rev-vdW-DF2 gives an ordered monolayer of the thiol C12H10S (R-SH → RS* + ½ H2, R = biphenyl-4-yl) on bare Co(0001) (remark: not checked against measurements; a small difference, which magnifies errors) a reaction energy per added molecule (on going from 3.17 to 3.81 per nm², negative if favourable) of -2.0 eV and a reaction energy per added molecule (on going from 3.81 to 4.76 per nm², negative if favourable) of -2.2 eV.
r2SCAN on PBEsol geometries gives the Nb vacancy at the 1/2⟨111⟩ screw dislocation in Nb (Im-3m) (Burgers vector 1/2⟨111⟩, line along ⟨111⟩, one defect per 8.5 Å of line) (remark: this method missed its lab check in other metals) a binding energy to the dislocation (positive if they attract) of 0.54 eV.
r2SCAN gives substitutional silicon on the yttrium site complexed with a vacant yttrium site in cubic Y2O3 (Ia-3, #206) (charge -2, on the Y site with 6 O at 2.25 to 2.33 Å) a Bader charge of Y (one atom 4.8 Å from the defect's centre) of 2.20 e and a Bader charge of Y (one atom 4.9 Å from the defect's centre) of 2.20 e.
ωB97M-V/SMD//B3LYP-D4 gives the aqueous oxidation of the Si-Si bond of SiH(OSiH3)2-SiH3 (a cluster model of silicon's native oxide) by ClO⁻ (3 further explicit waters, etchant at 1 mol/L, multistep oxidation) (remark: this method missed its lab check; only the oxidant's O transfer was searched, and its Cl transfer may be much faster) a Gibbs energy barrier at 25 °C (largest rise from the reactants or any minimum reached first) of 35.3 kJ/mol, a log10 of the Eyring rate per bond in s⁻¹ (25 °C, 1 mol/L of etchant) of 6.6 and a log10 of the second-order Eyring rate constant per bond in L mol⁻¹ s⁻¹ (25 °C, dilute limit) of 6.6.
r2SCAN-D4/SMD//B3LYP-D4 gives aqueous-phase scission of the silicon–germanium bond in SiF3-Ge(SiH3)3 (a molecular model for SiGe) by the HF2⁻ ion (3 further explicit waters, etchant at 1 mol/L, associative path) (remark: this method missed its lab check; the vibrations don't confirm a saddle; ωB97M-V's barriers for Ge and SiGe are far above those from measured etch rates) a Gibbs energy barrier at 25 °C (largest rise from the reactants or any minimum reached first) of 20.3 kJ/mol and a log10 of the Eyring rate per bond in s⁻¹ (25 °C, 1 mol/L of etchant) of 9.2.
LAK on r2SCAN geometries predicts that a Zn atom (bonded to 4 O at 1.95 to 2.00 Å) (the lower in coupling of 2 such) in indium zinc oxide (amorphous, 1 In per 3 Zn) (defect-free, quenched sample 7) (remark: such values missed their lab check; a learned potential made the glass) has a quadrupole coupling C_Q of ⁶⁷Zn of -6.8 MHz.
r2SCAN with semicore states predicts that an O atom (bonded to 3 Ga at 1.84 to 1.93 Å) (the higher in coupling of 2 such) in amorphous Ga2O3 (defect-free, quenched sample 7) (remark: such values missed their lab check; a learned potential made the glass) has a quadrupole coupling C_Q of ¹⁷O of 5.66 MHz.
DD-r2SCAN gives substitutional phosphorus on the silicon site complexed with a vacant silicon site in 4H-SiC (on the hexagonal site of Si and the quasi-cubic site of Si, net spin 3 μB at charge 0 and 2 μB at charge -1, in a metastable form at charge 0) (remark: such values missed their lab check) a vertical emission energy if radiative (electron capture at charge 0) of 1.33 eV, a vertical photoionization energy (electron release from charge -1) of 1.96 eV, a vertical emission energy if radiative (hole capture at charge -1) of 1.54 eV and a vertical photoionization energy (hole release from charge 0) of 2.17 eV.
r2SCAN predicts that H-decorated S_Si near the (001) Si–Si3N4 interface (3.3 Å into the Si from interface 1) (remark: one site in one model; shallow levels aren't counted; includes a wider rearrangement of the stack) has a stable charge with the Fermi level at the VBM of Si of 1 e and a stable charge with the Fermi level at the CBM of Si of -1 e.
one-shot HSE06 on r2SCAN+rVV10 orbitals and geometries gives an unsupported 6-cation-layer (111) slab cleaved from ferroelectric o-HfO2 (Pca21) (polar axis c, 1×2 cell, with 2 × (OH⁻ added on the positive face and H⁺ added on the negative face), doped with 2 Al for Hf and 1 O vacancy per 90 Å² cell, dopants in the outermost cation layer at the polarization's negative face) (remark: the same calculation in r2SCAN+rVV10 missed its lab check; includes a lasting rearrangement of the host) a segregation energy from the film's middle (negative if favorable) of -1.113 eV per Al.
PBEsol ΔSCF on r2SCAN+rVV10 geometries predicts that an N atom (in C12H33N4Zr; bonded to H, 2 C and Zr) of reacted Zr(NEtMe)4 (turned into C12H33N4Zr (with H from the slab, on Ga and O)) on a-InGaZnO4 functionalized with OH at 6.9 groups/nm² (coverage 0.43 per nm²) (remark: not checked against measurements; one small patch, and a learned potential made the glass; the surface is metastable, as it has a lower form; other products may be lower) has a core-level N 1s binding-energy shift (relative to N bonded to 2 C and Zr in gaseous Zr(NEtMe)4) of 1.53 eV.
DLPNO-CCSD(T)/CBS//B3LYP-D4 plus ωB97M-V/SMD solvation predicts that F⁻-mediated splitting of SiF3-OSi(OH)3 (SiO2 model cluster) at its Si–O bond under aqueous conditions (no further explicit waters, etchant at 1 mol/L, associative path) (remark: this method missed its lab check; with so few waters the separated reactants lie too high, so the etchant seems too reactive) has a Gibbs energy of the reactant complex relative to the separated reactants (25 °C) of -50.2 kJ/mol, a Gibbs energy of the first transition state relative to the separated reactants (Si-F forms, 25 °C) of -45.8 kJ/mol, a Gibbs energy of the intermediate relative to the separated reactants (adduct, 25 °C) of -114.3 kJ/mol and a Gibbs energy of the product complex relative to the separated reactants (25 °C) of 22.9 kJ/mol.
r2SCAN gives an O vacancy with added NH near the interface of SiO2 on the polar faces of 4H-SiC (0.7 Å into the amorphous SiO2 from interface 2, the C face, (000-1), of 4H-SiC against SiO2) (remark: one site in one model; not checked against measurements) a binding energy (positive if bound) relative to a free NH radical (charge +1 before and after) of 5.95 eV, a binding energy (positive if bound) relative to a free NH radical (charge 0 before and after) of 4.96 eV, a binding energy (positive if bound) relative to a free NH radical (Fermi level at the VBM of 4H-SiC) of 5.02 eV, a binding energy (positive if bound) relative to a free NH radical (Fermi level at mid-gap of 4H-SiC) of 4.96 eV and a binding energy (positive if bound) relative to a free NH radical (Fermi level at the CBM of 4H-SiC) of 4.96 eV.
r2SCAN gives Ir migration by the interstitial mechanism in TaN (P-62m) (remark: not checked against measurements) a migration barrier (along [001]) of 3.12 eV and a upper bound on the migration barrier (in all three dimensions) of 3.96 eV.
HSE06 predicts that an O vacancy with added 2 F near the interface of SiO2 on Si(001) (model 2) (1.4 Å into the amorphous SiO2 from interface 1) (remark: one site in one model; not checked against measurements) has a passivation reaction energy (negative if exothermic) exchanging atoms with F2 molecules (Fermi level at mid-gap of Si) of -8.47 eV and a passivation reaction energy (negative if exothermic) from 2 HF, releasing H2 (Fermi level at mid-gap of Si) of -2.66 eV.
transition-state theory with Eckart tunneling on r2SCAN-D4//ωB97X-D3(BJ) predicts that the abstraction reaction B(CH3)3 + CF3 → B(CH2)(CH3)2 + CHF3 in the gas phase has a log10 of the rate constant in cm³ molecule⁻¹ s⁻¹ (100 °C, high-pressure limit) of -15.3, a log10 of the rate constant in cm³ molecule⁻¹ s⁻¹ (200 °C, high-pressure limit) of -15.0, a log10 of the rate constant in cm³ molecule⁻¹ s⁻¹ (300 °C, high-pressure limit) of -14.8 and a log10 of the rate constant in cm³ molecule⁻¹ s⁻¹ (400 °C, high-pressure limit) of -14.6.